Simulation summary

Crystal; Symmetry; Functional; Result
Sr2Ti3O8; C2/m; DD-r2SCANH with spin-orbit coupling; excess of the least direct gap over the band gap by DD-r2SCANH 0.17 eV
Ti5Ge3; P63/mcm; r²SCAN; "density 5.92 g/cm³; energy above competing phases -44 meV/atom; cohesive energy 5.13 eV/atom; states at Fermi level 0.55 per eV per atom"
PbGeO3; R-3; Boltzmann equation in r2SCAN+rVV10; "share of the lattice thermal conductivity that is tunnelling between modes at 300 K by the Boltzmann equation in r2SCAN 2.01 %; ratio of the best direction's lattice thermal conductivity to the worst's at 300 K by the Boltzmann equation in r2SCAN 8.05; lattice thermal conductivity in its worst direction at 300 K by the Boltzmann equation in r2SCAN 1.98 W/(m K); mean width of the phonons, as a share of their frequency, at 300 K by the Boltzmann equation in r2SCAN 1.14 %; mean lattice thermal conductivity at 300 K by the Boltzmann equation in r2SCAN 11.28 W/(m K)"
AlCrO3; C2/c; r2SCAN+U; volume 11 Å³ per atom